## polar orthorhombic (Pca21) Hf0.5Zr0.5O2 with Ce on 9.38% of the cation sites, stress-free, one quasi-random Zr15Hf14Ce3O64 cell
PBEsol results
average low-frequency dielectric constant at constant strain: 26.4
static dielectric constant for E ∥ a (long axis), clamped cell: 22.9
κ along b (static, fixed strain): 28.4
static dielectric constant along the polar c axis at fixed strain: 28.0

## polar orthorhombic (Pca21) Hf0.5Zr0.5O2 with Sc on 6.25% of the cation sites and compensating vacancies on 1.56% of the O sites, (111) film at -2% biaxial strain, one quasi-random Hf15Zr15Sc2O63 cell
r2SCAN results
remark: not checked against measurements
average low-frequency dielectric constant at constant strain: 22.2
clamped out-of-plane dielectric constant of the film (static): 23.0
⟨ε∞⟩: 4.84
static dielectric constant for E ∥ a (long axis), clamped cell: 19.3
κ along b (static, fixed strain): 23.1
static dielectric constant along the polar c axis at fixed strain: 24.2

## aluminum-substituted tetragonal ZrO2 (P42/nmc) with a cation doping level of 12.5%, a compensating vacancy concentration of 3.12% of O sites and sequential dopant filling of adjacent cation layers parallel to (010) of the ferroelectric phase, stress-free, Zr28Al4O62 cell
r2SCAN results
remark: the same calculation in r2SCAN+rVV10 missed its lab check
average low-frequency dielectric constant at constant strain: 37.5
smallest principal component of the clamped static dielectric tensor: 23.1
ε2^S (static, ε1^S ≤ ε2^S ≤ ε3^S, principal values): 40.5
maximum principal static dielectric constant, strain-clamped: 49.0

## Pca2₁ HfO2 with 6.25% Y on cation sites, compensated by vacancies on 1.56% of O sites, (001) film at -3% biaxial strain, one quasi-random Hf30Y2O63 cell
LDA results
remark: not checked against measurements
average low-frequency dielectric constant at constant strain: 19.9
clamped out-of-plane dielectric constant of the film (static): 21.7
⟨ε∞⟩: 5.12
static dielectric constant for E ∥ a (long axis), clamped cell: 17.3
κ along b (static, fixed strain): 20.6
static dielectric constant along the polar c axis at fixed strain: 21.7

## tetragonal (P42/nmc) ZrO2 with Ba on 3.12% of the cation sites and Nb on 6.25% of the cation sites, stress-free, one quasi-random Zr29Nb2BaO64 cell
r2SCAN results
remark: the same calculation in r2SCAN+rVV10 missed its lab check; the tetragonal cell is distorted, and is tetragonal only on average; the cell is held, and may deform if free
average low-frequency dielectric constant at constant strain: 46.9
smallest principal component of the clamped static dielectric tensor: 20.4
ε2^S (static, ε1^S ≤ ε2^S ≤ ε3^S, principal values): 57.2
maximum principal static dielectric constant, strain-clamped: 63.1

## Al,F-codoped t-ZrO2 (P42/nmc) with 6.25% Al on the cation sublattice and 3.12% F on the anion sublattice, stress-free, one quasi-random Zr30Al2O62F2 cell
PBEsol results
remark: the same calculation in r2SCAN+rVV10 missed its lab check
average low-frequency dielectric constant at constant strain: 41.8
smallest principal component of the clamped static dielectric tensor: 20.5
ε2^S (static, ε1^S ≤ ε2^S ≤ ε3^S, principal values): 51.1
maximum principal static dielectric constant, strain-clamped: 53.7

## monoclinic (P21/c) HfO2 with Gd on 12.5% of the cation sites and compensating vacancies on 3.12% of the O sites, clamped to the polar phase's (001) plane at +2% biaxial strain, in its own lowest orientation, one quasi-random Hf28Gd4O62 cell
PBEsol results
remark: not checked against measurements
average low-frequency dielectric constant at constant strain: 18.3
clamped out-of-plane static permittivity, with the long and twofold axes both in the film plane: 20.5
⟨ε∞⟩: 4.83
smallest principal component of the clamped static dielectric tensor: 16.0
ε2^S (static, ε1^S ≤ ε2^S ≤ ε3^S, principal values): 18.4
maximum principal static dielectric constant, strain-clamped: 20.5

## cerium-doped tetragonal-phase Hf0.5Zr0.5O2 (P42/nmc), doping level 6.25% of cation sites, stress-free, one quasi-random Hf15Zr15Ce2O64 cell
LDA results
remark: the same calculation in r2SCAN+rVV10 missed its lab check; functionals disagree widely
average low-frequency dielectric constant at constant strain: 43.9
smallest principal component of the clamped static dielectric tensor: 21.3
ε2^S (static, ε1^S ≤ ε2^S ≤ ε3^S, principal values): 51.6
maximum principal static dielectric constant, strain-clamped: 58.7

## tetragonal (P42/nmc) Hf0.5Zr0.5O2 with Al on 6.25% of the cation sites, Gd on 6.25% of the cation sites and compensating vacancies on 3.12% of the O sites, stress-free, one quasi-random Hf14Zr14Al2Gd2O62 cell
r2SCAN results
remark: the same calculation in r2SCAN+rVV10 missed its lab check; the tetragonal cell is distorted, and is tetragonal only on average
average low-frequency dielectric constant at constant strain: 27.7
smallest principal component of the clamped static dielectric tensor: 24.1
ε2^S (static, ε1^S ≤ ε2^S ≤ ε3^S, principal values): 27.5
maximum principal static dielectric constant, strain-clamped: 31.5

## titanium-doped ZrO2 in the polar Pca2_1 phase, Ti on 12.5% of cation sites, (111) film at 0% biaxial strain, one quasi-random Zr28Ti4O64 cell
r2SCAN results
remark: not checked against measurements
average low-frequency dielectric constant at constant strain: 32.9
clamped out-of-plane dielectric constant of the film (static): 33.2
⟨ε∞⟩: 5.22
static dielectric constant for E ∥ a (long axis), clamped cell: 24.4
κ along b (static, fixed strain): 35.7
static dielectric constant along the polar c axis at fixed strain: 38.6

## monoclinic P21/c ZrO2 doped with 6.25% Ce on the cation sites, clamped to the polar phase's (001) plane at 0% biaxial strain, in its own lowest orientation, one quasi-random Zr30Ce2O64 cell
r²SCAN+rVV10 results
remark: not checked against measurements
average low-frequency dielectric constant at constant strain: 20.7
strain-clamped static relative permittivity normal to the film, longest cell axis out of plane and unique twofold axis in plane: 17.4
⟨ε∞⟩: 5.03
smallest principal component of the clamped static dielectric tensor: 17.1
ε2^S (static, ε1^S ≤ ε2^S ≤ ε3^S, principal values): 22.0
maximum principal static dielectric constant, strain-clamped: 23.0

## Al,Ce-codoped polar orthorhombic (Pca2_1) HfO2 with Al on 6.25% and Ce on 3.12% of the cation sites and compensating vacancies on 1.56% of the O sites, stress-free, one quasi-random Hf29Al2CeO63 cell
r²SCAN+rVV10 results
average low-frequency dielectric constant at constant strain: 22.5
static dielectric constant for E ∥ a (long axis), clamped cell: 19.2
κ along b (static, fixed strain): 24.0
static dielectric constant along the polar c axis at fixed strain: 24.3

## Pca2₁ HfO2 with 12.5% Y on cation sites, compensated by vacancies on 3.12% of O sites, (111) film at +2% biaxial strain, one quasi-random Hf28Y4O62 cell
r2SCAN results
remark: not checked against measurements
average low-frequency dielectric constant at constant strain: 28.1
clamped out-of-plane dielectric constant of the film (static): 26.2
⟨ε∞⟩: 4.55
static dielectric constant for E ∥ a (long axis), clamped cell: 21.4
κ along b (static, fixed strain): 27.6
static dielectric constant along the polar c axis at fixed strain: 35.4

## 4-formula-unit SrTiO3 perovskite supercell with 1 Ba substituted for Sr, (001) film clamped to the lattice of SrVO3, space group Cmm2, pseudocubic axes a ≤ b, single domain at 0 K and fixed strain
LDA results
remark: the same calculation in r2SCAN+rVV10 missed its lab check; for one orientation of the dopants; the cell is polar, so this may be a frozen ferroelectric's response; omits the quantum motion that keeps real SrTiO3 non-polar
isotropic average of the static dielectric tensor: 65.9
static dielectric constant perpendicular to the film: 43.7
a-axis static dielectric constant: 71.7
b-axis static dielectric constant: 82.4
static permittivity εc: 43.7

## (Al,Gd):ZrO2, tetragonal P42/nmc, 3.12% Al plus 3.12% Gd cation-site substitution with compensating vacancies on 1.56% of O sites, stress-free, one quasi-random Zr30AlGdO63 cell
PBEsol results
remark: the same calculation in r2SCAN+rVV10 missed its lab check
average low-frequency dielectric constant at constant strain: 44.8
smallest principal component of the clamped static dielectric tensor: 21.3
ε2^S (static, ε1^S ≤ ε2^S ≤ ε3^S, principal values): 53.4
maximum principal static dielectric constant, strain-clamped: 59.5

## monoclinic (P21/c) Hf0.5Zr0.5O2 with Ce on 6.25% of the cation sites, clamped to the polar phase's (001) plane at 0% biaxial strain, in its own lowest orientation, one quasi-random Hf15Zr15Ce2O64 cell
PBEsol results
remark: not checked against measurements
average low-frequency dielectric constant at constant strain: 20.3
strain-clamped static relative permittivity normal to the film, longest cell axis out of plane and unique twofold axis in plane: 17.1
⟨ε∞⟩: 5.30
smallest principal component of the clamped static dielectric tensor: 16.8
ε2^S (static, ε1^S ≤ ε2^S ≤ ε3^S, principal values): 21.5
maximum principal static dielectric constant, strain-clamped: 22.6

## monoclinic (P21/c) HfO2 with La on 12.5% and Ce on 6.25% of cation sites and compensating vacancies on 3.12% of O sites, stress-free, one quasi-random Hf26La4Ce2O62 cell
r2SCAN results
average low-frequency dielectric constant at constant strain: 20.8
smallest principal component of the clamped static dielectric tensor: 17.8
ε2^S (static, ε1^S ≤ ε2^S ≤ ε3^S, principal values): 21.8
maximum principal static dielectric constant, strain-clamped: 22.8

## P42/nmc-phase Hf0.5Zr0.5O2 whose cation sites are 6.25% Ba and whose O sites are 3.12% vacant, the vacancies compensating the dopant, clamped to the polar phase's (111) plane at -2% biaxial strain, in its own lowest orientation, one quasi-random Hf15Zr15Ba2O62 cell
r²SCAN+rVV10 results
remark: this method missed its lab check; the tetragonal cell is distorted, and is tetragonal only on average
average low-frequency dielectric constant at constant strain: 25.5
static κ normal to the film at fixed strain, fourfold axis about 55° off the film normal: 26.1
smallest principal component of the clamped static dielectric tensor: 23.9
ε2^S (static, ε1^S ≤ ε2^S ≤ ε3^S, principal values): 25.6
maximum principal static dielectric constant, strain-clamped: 27.0

## P42/nmc-phase ZrO2 whose cation sites are 6.25% Sc and whose O sites are 1.56% vacant, the vacancies compensating the dopant, clamped to the polar phase's (111) plane at -3% biaxial strain, in its own lowest orientation, one quasi-random Zr30Sc2O63 cell
LDA results
remark: the same calculation in r2SCAN+rVV10 missed its lab check
average low-frequency dielectric constant at constant strain: 34.5
static κ normal to the film at fixed strain, fourfold axis about 55° off the film normal: 44.6
smallest principal component of the clamped static dielectric tensor: 20.6
ε2^S (static, ε1^S ≤ ε2^S ≤ ε3^S, principal values): 29.9
maximum principal static dielectric constant, strain-clamped: 53.1

## P42/nmc-phase HfO2 whose cation sites are 6.25% Al and whose O sites are 1.56% vacant, the vacancies compensating the dopant, clamped to the polar phase's (001) plane at +2% biaxial strain, in its own lowest orientation, one quasi-random Hf30Al2O63 cell
LDA results
remark: the same calculation in r2SCAN+rVV10 missed its lab check; the tetragonal cell is distorted, and is tetragonal only on average
average low-frequency dielectric constant at constant strain: 29.9
static permittivity normal to the film at fixed strain, with its fourfold axis in the film's plane: 34.8
smallest principal component of the clamped static dielectric tensor: 20.7
ε2^S (static, ε1^S ≤ ε2^S ≤ ε3^S, principal values): 34.1
maximum principal static dielectric constant, strain-clamped: 35.0

## monoclinic (P21/c) Hf0.5Zr0.5O2 with Y on 6.25% of the cation sites and compensating vacancies on 1.56% of the O sites, clamped to the polar phase's (111) plane at 0% biaxial strain, in its own lowest orientation, one quasi-random Hf15Zr15Y2O63 cell
r2SCAN results
remark: not checked against measurements; the monoclinic phase is strongly distorted
average low-frequency dielectric constant at constant strain: 25.5
clamped out-of-plane static permittivity, long axis ≈55° and twofold axis ≈55° from the film normal, normal within its acute angle: 23.5
⟨ε∞⟩: 4.62
smallest principal component of the clamped static dielectric tensor: 17.3
ε2^S (static, ε1^S ≤ ε2^S ≤ ε3^S, principal values): 24.0
maximum principal static dielectric constant, strain-clamped: 35.3

## Sr5Ti4O13 (Ruddlesden-Popper), (001) film at +0.5% biaxial strain, space group Cc, the ideal Ruddlesden-Popper cell's axes a ≤ b, single domain at 0 K and fixed strain
PBEsol results
remark: the same calculation in r2SCAN+rVV10 missed its lab check; functionals disagree on whether it's polar; the cell is polar, so this may be a frozen ferroelectric's response
isotropic average of the static dielectric tensor: 235
static dielectric constant perpendicular to the film: 47.1
a-axis static dielectric constant: 329
b-axis static dielectric constant: 329
static permittivity εc: 47.1

## P42/nmc-phase Hf0.5Zr0.5O2 whose cation sites are 18.8% Dy and whose O sites are 4.69% vacant, the vacancies compensating the dopant, stress-free, one quasi-random Hf13Zr13Dy6O61 cell
r2SCAN results
remark: the same calculation in r2SCAN+rVV10 missed its lab check; the tetragonal cell is distorted, and is tetragonal only on average; nearer to cubic than to tetragonal
average low-frequency dielectric constant at constant strain: 30.9
smallest principal component of the clamped static dielectric tensor: 27.2
ε2^S (static, ε1^S ≤ ε2^S ≤ ε3^S, principal values): 28.1
maximum principal static dielectric constant, strain-clamped: 37.3

## 4-formula-unit SrTiO3 perovskite supercell with 1 Ba substituted for Sr, (110) film clamped to the lattice of SrRuO3, space group Pmm2, pseudocubic axes a ≤ b, single domain at 0 K and fixed strain
LDA results
remark: the same calculation in r2SCAN+rVV10 missed its lab check; functionals disagree over twofold along one direction; functionals give different space groups; for one orientation of the dopants; the cell is polar, so this may be a frozen ferroelectric's response; omits the quantum motion that keeps real SrTiO3 non-polar
isotropic average of the static dielectric tensor: 431
static dielectric constant perpendicular to the film: 266
a-axis static dielectric constant: 337
b-axis static dielectric constant: 337
static permittivity εc: 620

## anatase TiO2 with 1 Y for Ti and 1 P for Ti in 8 formula units, lowest arrangement found, stress-free, space group Cm, the ideal anatase cell's axes a ≤ b, single domain at 0 K and fixed strain
r²SCAN+rVV10 with PBEsol's Born charges and ε∞ results
remark: this method missed its lab check; the anatase cell is partly reconstructed
isotropic average of the static dielectric tensor: 25.2
a-axis static dielectric constant: 25.0
b-axis static dielectric constant: 35.4
static permittivity εc: 15.3

## P42/nmc-phase HfO2 whose cation sites are 3.12% Ba and whose O sites are 1.56% vacant, the vacancies compensating the dopant, clamped to the polar phase's (111) plane at -3% biaxial strain, in its own lowest orientation, one quasi-random Hf31BaO63 cell
r2SCAN results
remark: the same calculation in r2SCAN+rVV10 missed its lab check; the tetragonal cell is distorted, and is tetragonal only on average
average low-frequency dielectric constant at constant strain: 26.7
static κ normal to the film at fixed strain, fourfold axis about 55° off the film normal: 30.8
smallest principal component of the clamped static dielectric tensor: 20.0
ε2^S (static, ε1^S ≤ ε2^S ≤ ε3^S, principal values): 28.4
maximum principal static dielectric constant, strain-clamped: 31.6

## polar Pca2₁ HfO2 with cation-site fractions of 6.25% Si and 6.25% Ce, stress-free, one quasi-random Hf28Si2Ce2O64 cell
LDA results
average low-frequency dielectric constant at constant strain: 23.7
static dielectric constant for E ∥ a (long axis), clamped cell: 19.4
κ along b (static, fixed strain): 25.1
static dielectric constant along the polar c axis at fixed strain: 26.6

## polar Pca2₁ ZrO2 with cation-site fractions of 6.25% Y and 6.25% Ta, (001) film at 0% biaxial strain, one quasi-random Zr28Y2Ta2O64 cell
PBEsol results
remark: not checked against measurements
average low-frequency dielectric constant at constant strain: 26.7
clamped out-of-plane dielectric constant of the film (static): 27.7
⟨ε∞⟩: 5.50
static dielectric constant for E ∥ a (long axis), clamped cell: 23.0
κ along b (static, fixed strain): 29.5
static dielectric constant along the polar c axis at fixed strain: 27.7

## 12.5 cat.% Ce-doped tetragonal ZrO2 (P42/nmc), dopants filling adjacent cation planes in turn normal to the polar-phase c axis, stress-free, Zr28Ce4O64 cell
HSE06 results
remark: the same calculation in r2SCAN+rVV10 missed its lab check
average low-frequency dielectric constant at constant strain: 51.8
smallest principal component of the clamped static dielectric tensor: 20.5
ε2^S (static, ε1^S ≤ ε2^S ≤ ε3^S, principal values): 64.2
maximum principal static dielectric constant, strain-clamped: 70.6

## Pca2₁ Hf0.5Zr0.5O2 with 12.5% Ga on cation sites, compensated by vacancies on 3.12% of O sites, (001) film at 0% biaxial strain, one quasi-random Hf14Zr14Ga4O62 cell
LDA results
remark: not checked against measurements
average low-frequency dielectric constant at constant strain: 25.1
clamped out-of-plane dielectric constant of the film (static): 30.2
⟨ε∞⟩: 5.15
static dielectric constant for E ∥ a (long axis), clamped cell: 20.0
κ along b (static, fixed strain): 25.2
static dielectric constant along the polar c axis at fixed strain: 30.2

## polar orthorhombic (Pca21) HfO2 with Ce on 6.25% of the cation sites, (001) film at +2% biaxial strain, one quasi-random Hf30Ce2O64 cell
LDA results
remark: not checked against measurements
average low-frequency dielectric constant at constant strain: 24.5
clamped out-of-plane dielectric constant of the film (static): 24.1
⟨ε∞⟩: 5.35
static dielectric constant for E ∥ a (long axis), clamped cell: 21.5
κ along b (static, fixed strain): 27.8
static dielectric constant along the polar c axis at fixed strain: 24.1

## Pca2₁ ZrO2 with 6.25% La on cation sites, compensated by vacancies on 1.56% of O sites, (111) film at -2% biaxial strain, one quasi-random Zr30La2O63 cell
LDA results
remark: not checked against measurements
average low-frequency dielectric constant at constant strain: 27.8
clamped out-of-plane dielectric constant of the film (static): 29.4
⟨ε∞⟩: 5.44
static dielectric constant for E ∥ a (long axis), clamped cell: 22.5
κ along b (static, fixed strain): 26.7
static dielectric constant along the polar c axis at fixed strain: 34.1